DFT results

When C2N2Se3 in Pnma, #62 (at 2 gigapascals) is calculated with LDA (remark: doubtful), the hole conductivity effective mass (directional harmonic mean) is 0.844 m0. When C2Cl4N3Sb in Cmcm, #63 is calculated with r2SCAN (remark: doubtful), the hole conductivity effective mass (directional harmonic mean) is 2.308 m0. We ran r²SCAN+D3(BJ) on carbon diselenide in Pnma, #62 and found that its hole conductivity effective mass (directional harmonic mean) is 1.141 m0. When C10H10Br2N2Pd in C2/m (-3% biaxial strain in the (100) plane) is calculated with rVV10 (remark: doubtful), the hole conductivity effective mass (directional harmonic mean) is 2.694 m0. We ran r2SCAN on rutile titanium dioxide and found that its hole conductivity effective mass (directional harmonic mean) is 2.567 m0 and its maximum zone-centre vibrational frequency of the computational cell is 811.6 cm^-1. Measurements on TiO2 (anatase, I41/amd) find a hole mass of 0.8 m_e. When MnMoF5 in C2/c, #15 is calculated with r2SCAN, the hole conductivity effective mass (directional harmonic mean) is 3.707 m0 and the largest local spin magnetic moment μ_spin is 4.600 μ_B. When Ga3InS4 in R3m, #160 (at 2 gigapascals) is calculated with r²SCAN+D3(BJ), the hole conductivity effective mass (directional harmonic mean) is 0.387 m0. When Bi2SrO6 in P-31m, #162 (at 7.5 gigapascals) is calculated with PBEsol, the hole conductivity effective mass (directional harmonic mean) is 3.104 m0. We ran mBJ on silver indium telluride in Pca2_1, #29 and found that its hole conductivity effective mass (directional harmonic mean) is 0.418 m0 and its median energy of optical transitions is 3.503 eV. When K2TeBr4I2 in C2/m (-3% biaxial strain in the (010) plane, other dimensions held) is calculated with r2SCAN, the hole conductivity effective mass (directional harmonic mean) is 0.955 m0, the strain energy per atom is 6.848 meV atom⁻¹ and the direction-averaged in-plane stress σ_ip (positive for tension) is -1.016 GPa. When Al3In3P2As4 in P3m1, #156 (biaxial ε_∥ = -0.75%, (0001) plane) is calculated with PBEsol+D3(BJ), the hole conductivity effective mass (directional harmonic mean) is 0.171 m0. When anti-K2NiF4-type Bi2Ca4O ([001]–[100] shear strain: +2.4%) is calculated with HLE16, the hole conductivity effective mass (directional harmonic mean) is 0.256 m0.